RPBE//rev-vdW-DF2 gives the dissociation of adsorbed CH2CHC(O)CHCCC into adsorbed CH2CC(O)CHCCC and H on Ir(211) (remark: not checked against measurements) a surface reaction energy ΔE, each adsorbate in its own cell of -0.12 eV.
rev-vdW-DF2 predicts that the reaction Zn(N(CH3)2)(C2H5)* → Zn(N(CH3)2)* + C2H5* on Mo(110) (remark: this method puts whole depositions too far uphill) has a surface reaction energy ΔE, each adsorbate in its own cell of -0.70 eV.
r²SCAN+rVV10 gives the reaction Si-O + HBr → Si-Br + H-O of one molecule with one Si-O bond in Si27C18O45H54 model of organosilicate glass (SiCOH) with a methyl-to-silicon ratio of 2:3 (local geometry of one 1.64 Å bond selected for low product-state energy: target Si linked to 3 O and 1 C, outgoing O to 2 Si with a bridging angle of 134°) (remark: this method missed its lab check on reaction energies; the glass is a bond-switching model) an energy of reaction from the separated gas molecule and glass, negative when energetically favored of -0.20 eV.
optB88-vdW//rev-vdW-DF2 predicts that the reaction CH3CCH3* + O* → CH3CCH2* + OH* on W(110) (remark: not checked against measurements) has a surface reaction energy ΔE, each adsorbate in its own cell of 0.12 eV.
RPBE//r²SCAN+rVV10 predicts that the reaction Si2H6(g) → SiH3* + SiH3* (dissociative adsorption) at two neighbouring atoms of a step's edge (bare Si and bare Si) on H-covered 4H-SiC(000-1) with bilayer steps, apart from the reacting sites (lateral cell area of 2.62 nm²) (remark: not checked against measurements; a structure isn't fully relaxed; its electronic state is in doubt) has a ΔE_rxn from the separated reactants to the product of -1.63 eV.
HSE06-D3(BJ)//r²SCAN+rVV10 gives the reaction O-[C5H13O2Si]* + MoF6 → O-MoF5* + [C5H13O2Si]F at a full inhibitor layer of trimethoxy(propyl)silane (bound by Si(nPr)(OMe)3 + H* → SiC5H13O2* + CH4O; 2.8 per nm²) on amorphous SiO2 with 4.1 OH per 100 Å² of surface (slab cell with a surface area of 1.45 nm²) (remark: not checked against measurements; one patch of a glass that a learned potential made; the slab has a lower form) a reaction energy with the products still adsorbed, referenced to the separated reactants of -0.04 eV and a reaction energy including product desorption, relative to the separated reactants of 0.17 eV.
rev-vdW-DF2//r²SCAN+rVV10 gives the ligand transfer O* + NbF5 → O-NbF4* + F*, which hands F to a top Ga atom (originally bonded to 3 O) on bare beta-Ga2O3(010) (A = 1.37 nm² per surface cell) (remark: not checked against measurements; the surface is metastable, as it has a lower form) a ΔE from the separated reactants to the product of -3.72 eV.
RPBE//rev-vdW-DF2 predicts that splitting of chemisorbed CH3CHCHC into adsorbed CH2CHCHC and a hydrogen adatom on Al-terminated θ-CuAl2(001) (remark: not checked against measurements) has a surface reaction energy ΔE, each adsorbate in its own cell of 0.29 eV.
HSE06-D3(BJ)//r²SCAN+rVV10 with a ωB97M-V cluster correction predicts that the etch step (*N)SiF3 + HF(g) + NH3(g) → *NH + NH3(g) + SiF4(g) (HF breaking the last Si-N back bond, with NH3 as the proton's relay; once the site has reacted with 2 HF) on (0001) surface of β-Si3N4 terminated by OH (6.0 nm⁻²) and NH (6.0 nm⁻²) (1.50 nm² slab model) (remark: not checked against measurements; the surface is metastable, as it has a lower form) has an energy of reaction for infinitely separated reactants and products of -0.53 eV, a reaction energy from separated reactants to adsorbed products of -1.48 eV and an E_des (both gaseous products together) of 0.95 eV.
optB88-vdW//rev-vdW-DF2 gives the reaction COH* → CO* + H* on N-terminated ε-TaN(10-11) (remark: not checked against measurements) a surface reaction energy ΔE, each adsorbate in its own cell of -1.11 eV.
r²SCAN on r²SCAN+rVV10 geometries gives the reaction Si-O + HCl → Si-Cl + H-O of one molecule with one Si-O bond in organosilicate glass (SiCOH) with CH3/Si = 1 (Si22C22O33H66 model) (at one 1.64 Å bond picked for a low transition state, with the attacked Si bonded to O at 1.61, O at 1.64, O at 1.64 and C at 1.84 Å, and the leaving O to 2 Si at an angle of 127° to the bond) (remark: the same calculation in r2SCAN+rVV10 missed its lab check on reaction energies; the glass is a bond-switching model) an energy of reaction from the separated gas molecule and glass, negative when energetically favored of 0.35 eV.
optB88-vdW//r²SCAN+rVV10 predicts that the reaction aniline → C6H6N* + H* (by C-H scission, on the surface's metal atoms) on bare tetragonal W2N(001), of the β-Mo2N type (slab cell with a surface area of 1.46 nm²) (remark: not checked against measurements; its electronic state is in doubt; the slab has a lower form) has a reaction energy before product desorption, relative to the separated reactants, with the surface annealed of -3.18 eV.